Computed values

Compound, Case, Method, Calculated band gap [eV]
PbFCl-type BaClF, at a pressure of 3 GPa, HSE06@PBE, 6.8